DFT results

According to optB88-vdW//rev-vdW-DF2, SiH3SiH2 adsorbed on Si-terminated NbSi2(10-12) precovered with 6.5 Br per nm² (A = 1.53 nm²) (remark: the same calculation in rev-vdW-DF2 missed its lab check on clean surfaces; the surface itself rearranges; the layer rearranges into a higher form than its reference, and a lower one may exist; an adsorbed state may be short-lived; the clean surface was searched harder than the layer) has a change in adsorption energy relative to the clean surface (positive = weaker binding) of 0.71 eV. According to optB88-vdW//rev-vdW-DF2, SiH2CH3* on Ni/Si-terminated NiSi(111) with 1.9 EtCp/nm² (A = 1.54 nm²) (remark: the same calculation in rev-vdW-DF2 missed its lab check on clean surfaces; the clean surface's cell may differ in width) has a change in adsorption energy relative to the clean surface (positive = weaker binding) of -0.03 eV. At the optB88-vdW//rev-vdW-DF2 level, AlCl3 adsorbed on the Al/Ni-terminated (110) surface of NiAl at an acetylacetonate precoverage of 2.4 nm⁻² (1.64 nm² cell, acac: acetylacetonate) (remark: the same calculation in rev-vdW-DF2 missed its lab check on clean surfaces; the clean surface's cell may differ in width) shows a change in adsorption energy relative to the clean surface (positive = weaker binding) of -0.17 eV. At the optB88-vdW//rev-vdW-DF2 level, Ru(C6H6)(chd) adsorbed on Ru(10-15) precovered with 5.9 NH per nm² (1.69 nm² cell, chd: 1,3-cyclohexadiene) (remark: the same calculation in rev-vdW-DF2 missed its lab check on clean surfaces; the layer rearranges into a higher form than its reference, and a lower one may exist; an adsorbate's ring lies on the surface, and has nearly left its metal; an adsorbed state may be short-lived; the search may have missed a lower arrangement of the layer) shows a change in adsorption energy relative to the clean surface (positive = weaker binding) of 1.67 eV. At the RPBE//rev-vdW-DF2 level, atomic H adsorbed on Si-terminated tetragonal MoSi2(112) precovered with 3.6 (Cp) per nm² (A = 1.65 nm²) (remark: the same calculation in rev-vdW-DF2 missed its lab check on clean surfaces; the search may have missed a lower arrangement of the layer; the clean surface's cell may differ in width) shows a change in adsorption energy relative to the clean surface (positive = weaker binding) of 0.39 eV. At the rev-vdW-DF2 level, Al(CH3)3 adsorbed on Al-terminated RuAl(100) precovered with 2.5 Me-amd per nm² (1.61 nm² cell, Me-amd: N,N'-dimethylacetamidinate) (remark: this method missed its lab check on clean surfaces; the clean surface's cell may differ in width) shows a change in adsorption energy relative to the clean surface (positive = weaker binding) of 0.48 eV. According to r²SCAN+rVV10//rev-vdW-DF2, SiH4 adsorbed on Si-terminated CoSi2(111) precovered with 1.3 iPr-amd per nm² (1.49 nm² cell, iPr-amd: N,N'-diisopropylacetamidinate) (remark: the same calculation in rev-vdW-DF2 missed its lab check on clean surfaces; the clean surface's cell may differ in width) has a change in adsorption energy relative to the clean surface (positive = weaker binding) of -0.03 eV. At the RPBE//rev-vdW-DF2 level, CO-precovered Mo(110) (10.7 CO per nm²) with adsorbed (CH3)3CNH2 (A = 1.12 nm²) (remark: the same calculation in rev-vdW-DF2 missed its lab check on clean surfaces; it binds differently on the clean surface) shows a change in adsorption energy relative to the clean surface (positive = weaker binding) of 0.40 eV. At the rev-vdW-DF2 level, C2H5 on Rh(111) in the presence of preadsorbed EtCp (1.9 ligands/nm²) (A = 1.57 nm²) (remark: this method missed its lab check on clean surfaces; the clean surface's cell may differ in width) shows a change in adsorption energy relative to the clean surface (positive = weaker binding) of 0.11 eV. At the optB88-vdW//rev-vdW-DF2 level, Si2H6 adsorbed on Si-terminated TaSi2(10-12) precovered with 11.8 Si per nm² (1.53 nm² cell) (remark: the same calculation in rev-vdW-DF2 missed its lab check on clean surfaces; an adsorbate has partly split; it may split as it lands; it binds differently on the clean surface) shows a change in adsorption energy relative to the clean surface (positive = weaker binding) of 0.61 eV. According to RPBE//rev-vdW-DF2, SiHCl2 adsorbed on Si-terminated tetragonal WSi2(112) precovered with 4.8 CH3 per nm² (A = 1.24 nm²) (remark: the same calculation in rev-vdW-DF2 missed its lab check on clean surfaces; the surface itself rearranges; the layer rearranges into a higher form than its reference, and a lower one may exist; an adsorbed state may be short-lived) has a change in adsorption energy relative to the clean surface (positive = weaker binding) of 1.75 eV. According to rev-vdW-DF2, HI adsorbed on Si-terminated Mo3Si(110) precovered with 5.9 I per nm² (A = 1.35 nm²) (remark: this method missed its lab check on clean surfaces; an adsorbed state may be short-lived; it binds differently on the clean surface) has a change in adsorption energy relative to the clean surface (positive = weaker binding) of 0.33 eV. According to r²SCAN+rVV10//rev-vdW-DF2, Pt(CH3)2(CO)2 adsorbed on Si-terminated PtSi(011) (axes b < a < c) precovered with 15.8 Si per nm² (A = 1.58 nm²) (remark: the same calculation in rev-vdW-DF2 missed its lab check on clean surfaces; the surface itself rearranges; it may split as it lands; the search may have missed a lower arrangement of the layer) has a change in adsorption energy relative to the clean surface (positive = weaker binding) of 0.48 eV. At the optB88-vdW//rev-vdW-DF2 level, HI adsorbed on Ir(111) precovered with 3.1 acac per nm² (1.61 nm² cell, acac: acetylacetonate) (remark: the same calculation in rev-vdW-DF2 missed its lab check on clean surfaces; an adsorbed state may be short-lived; the layer has a lower arrangement that the search missed; the search may have missed a lower arrangement of the layer; the clean surface was searched harder than the layer; the clean surface's cell may differ in width; it binds differently on the clean surface) shows a change in adsorption energy relative to the clean surface (positive = weaker binding) of 0.38 eV. At the rev-vdW-DF2 level, SiH2Cl2 adsorbed on Si-terminated MnP-type RhSi(011) (axes b < a < c) precovered with 4.4 CH2CHCH2 per nm² (A = 1.58 nm²) (remark: this method missed its lab check on clean surfaces; an adsorbed state may be short-lived) shows a change in adsorption energy relative to the clean surface (positive = weaker binding) of 0.10 eV. At the r²SCAN+rVV10//rev-vdW-DF2 level, Sc(Me-amd)3 adsorbed on Al/Sc-terminated Al3Sc(111) precovered with 6.9 CH3 per nm² (2.03 nm² cell, Me-amd: N,N'-dimethylacetamidinate) (remark: the same calculation in rev-vdW-DF2 missed its lab check on clean surfaces; it binds differently on the clean surface) shows a change in adsorption energy relative to the clean surface (positive = weaker binding) of 1.81 eV. At the rev-vdW-DF2 level, SiH2Cl2 adsorbed on Si-terminated NiSi2(111) precovered with 15.6 Ni per nm² (1.15 nm² cell) (remark: this method missed its lab check on clean surfaces; an adsorbed state may be short-lived; it may split as it lands; it binds differently on the clean surface) shows a change in adsorption energy relative to the clean surface (positive = weaker binding) of -1.48 eV. According to optB88-vdW//rev-vdW-DF2, Al(C2H5)3 adsorbed on Al-terminated Al3Ta(110) precovered with 5.0 I per nm² (1.4 nm² cell) (remark: the same calculation in rev-vdW-DF2 missed its lab check on clean surfaces; an adsorbed state may be short-lived; it may split as it lands; it binds differently on the clean surface) has a change in adsorption energy relative to the clean surface (positive = weaker binding) of 0.56 eV.